Computed values

Q: What does r2SCAN give for GaSb (F-43m) with a substitutional beryllium concentration of 1.1×10²¹ cm⁻³ (6.25% of the gallium sublattice) (periodic array of neutral dopants, at the undoped r2SCAN+rVV10 lattice, no spin-orbit coupling) (remark: not checked against measurements)?
A: The energy of the conduction valley at L relative to the band edge (undoped host) is 0.195 eV, the change on doping in the energy of the conduction valley at L relative to the band edge is -0.072 eV, the energy of the conduction valley at 0.81 of the way from Γ to X relative to the band edge (undoped host) is 0.559 eV and the change on doping in the energy of the conduction valley at 0.81 of the way from Γ to X relative to the band edge is -0.107 eV.

Task: estimate the r2SCAN result for SiGe (F-43m) with a substitutional oxygen concentration of 1.5×10²¹ cm⁻³ (6.25% of the silicon sublattice) (ordered alloy, periodic array of neutral dopants, at the undoped r2SCAN lattice, site symmetry mm2, no spin-orbit coupling) (remark: not checked against measurements; the host is distorted throughout the cell; another form is close in energy, and other methods may prefer it; its carriers are neither clearly free nor bound).
Answer: energy of the conduction valley at L relative to the band edge (undoped host) 0.421 eV

Task: estimate the r2SCAN result for ZnTe (F-43m) with Sb on 3.12% of the Te sites (5.6×10²⁰ cm⁻³) (periodic array of neutral dopants, at the undoped r2SCAN+rVV10 lattice, no spin-orbit coupling) (remark: not checked against measurements).
Answer: energy of the conduction valley at L relative to the band edge (undoped host) 0.355 eV and change on doping in the energy of the conduction valley at L relative to the band edge -0.010 eV

Task: estimate the LAK on r2SCAN geometries result for GaP (F-43m) with a substitutional sulfur concentration of 1.5×10²¹ cm⁻³ (6.25% of the phosphorus sublattice) (periodic array of neutral dopants, at the undoped r2SCAN lattice, no spin-orbit coupling) (remark: not checked against measurements).
Answer: energy of the conduction valley at L relative to the band edge (undoped host) 0.234 eV, change on doping in the energy of the conduction valley at L relative to the band edge -0.021 eV, energy of the conduction valley at Γ relative to the band edge (undoped host) 0.657 eV and change on doping in the energy of the conduction valley at Γ relative to the band edge -0.137 eV